* ordered In$_{0.8}$Al$_{0.2}$As [I$\bar{4}$, no. 82]: HSE calculated largest spacing between adjacent energy levels near the Fermi level 0.916 eV, calculated highest occupied to lowest unoccupied eigenvalue gap 0.916 eV
* Ti$_2$WCo$_9$ [R3m, no. 160], neutral Ti$_\text{Co}$ (site 2 of 3), 36-atom host supercell, chemical potentials taken from the elemental phases: PET-OMat-S (machine-learned potential) E$_{form}$ 0.1 eV
* Cs$_2$N$_3$Br [P4/mbm, no. 127], (100) slab, film 12.5 angstroms in thickness: HSEsol CBM depth below vacuum 0.9 eV
* double perovskite Sr$_2$LuNbO$_6$, neutral V$_\text{Sr}$, 40-atom host supercell, chemical potentials taken from the elemental phases: r²SCAN E$_{form}$ 9.5 eV
* Hf$_3$NbCN$_2$ [Imm2, no. 44], (010) slab, film 11.3 angstroms in thickness: vdW-DF-cx (remark: doubtful: it includes the strain energy of another functional's geometry) surface energy σ 1.9 J m-2
* Li$_2$CuAs [P$\bar{3}$m1, no. 164], neutral V$_\text{Cu}$, 32-atom host supercell, chemical potentials taken from the elemental phases: r²SCAN E$_{form}$ 0.2 eV
* Zr$_2$NiSi$_2$ [C2/m, no. 12], (010) slab, film 5.8 angstroms in thickness: EV93 workfunction 3.6 eV
* NpO2 [Fm-3m], (111) surface, 12.3 Å film: HSE largest on-site spin moment 2.656 μB